Computed values

crystal, space group, theory, result
KLaSiS4, P21, r2SCAN+rVV10 and r2SCAN, elastic constant (C11) 59.3 GPa; elastic constant (C12) 13.3 GPa; elastic constant (C13) 16.3 GPa; elastic constant (C22) 51.1 GPa; elastic constant (C23) 10.1 GPa; elastic constant (C33) 40.9 GPa
AgCuCr2O4, P-6m2, r2SCAN+U and HSE06, elastic constant (C11) 245 GPa; elastic constant (C12) 81.7 GPa; elastic constant (C13) 118 GPa; elastic constant (C33) 454 GPa; elastic constant (C44) 20.1 GPa
Mg2GaPN4, Pmn21, DFT (r2SCAN), elastic constant (C44) 102 GPa; elastic constant (C55) 82.3 GPa; elastic constant (C66) 55.0 GPa
La2CuSbS5, Ima2, DFT (r2SCAN), elastic constant (C11) 124 GPa; elastic constant (C12) 46.8 GPa; elastic constant (C13) 53.1 GPa; elastic constant (C22) 102 GPa; elastic constant (C23) 39.4 GPa; elastic constant (C33) 95.1 GPa
AgAlSiS4, I-4, DFT (r2SCAN), elastic constant (C16) -1.6 GPa
BaGe2As2, P42mc, r2SCAN+rVV10 and r2SCAN, elastic constant (C11) 107 GPa; elastic constant (C12) 18.7 GPa; elastic constant (C13) 31.1 GPa; elastic constant (C33) 91.6 GPa; elastic constant (C44) 33.9 GPa; elastic constant (C66) 24.1 GPa
Bi6Cr2O15, Ccc2, DFT (r2SCAN), elastic constant (C11) 48.9 GPa; elastic constant (C12) 31.1 GPa; elastic constant (C13) 19.5 GPa; elastic constant (C22) 54.5 GPa; elastic constant (C23) 17.5 GPa; elastic constant (C33) 51.0 GPa
CuGa3P2Se2, P-4m2, DFT (r2SCAN), elastic constant (C11) 146 GPa; elastic constant (C12) 31.5 GPa; elastic constant (C13) 59.1 GPa; elastic constant (C33) 116 GPa; elastic constant (C44) 53.3 GPa; elastic constant (C66) 29.0 GPa
ScZrTaO6, P42nm, DFT (r2SCAN), elastic constant (C11) 270 GPa; elastic constant (C12) 186 GPa; elastic constant (C13) 146 GPa; elastic constant (C33) 461 GPa; elastic constant (C44) 98.8 GPa; elastic constant (C66) 203 GPa
Cs2Se3, Cmc21, r2SCAN+rVV10 and r2SCAN, elastic constant (C11) 22.8 GPa; elastic constant (C12) 13.7 GPa; elastic constant (C13) 8.3 GPa; elastic constant (C22) 25.7 GPa; elastic constant (C23) 10.0 GPa; elastic constant (C33) 20.9 GPa
TaMnFeGe, F-43m, DFT (r2SCAN), elastic constant (C11) 438 GPa; elastic constant (C12) 161 GPa; elastic constant (C44) 137 GPa
Ga2AlSb3, I-4m2, r2SCAN+rVV10 and r2SCAN, elastic constant (C11) 108 GPa; elastic constant (C12) 21.3 GPa; elastic constant (C13) 40.7 GPa; elastic constant (C33) 88.2 GPa; elastic constant (C44) 42.8 GPa; elastic constant (C66) 23.7 GPa
BeSnAsP, I212121, DFT (r2SCAN), elastic constant (C11) 122 GPa; elastic constant (C12) 51.1 GPa; elastic constant (C13) 47.6 GPa; elastic constant (C22) 123 GPa; elastic constant (C23) 48.2 GPa; elastic constant (C33) 122 GPa
Cd2Sn2AsP3, C2, r2SCAN+rVV10 and r2SCAN, elastic constant (C46) 0.1 GPa
TlSb4F13, I-4, DFT (r2SCAN), elastic constant (C16) 4.7 GPa
InAlP2, I-42d, DFT (r2SCAN), elastic constant (C11) 117 GPa; elastic constant (C12) 60.3 GPa; elastic constant (C13) 60.8 GPa; elastic constant (C33) 117 GPa; elastic constant (C44) 55.8 GPa; elastic constant (C66) 55.6 GPa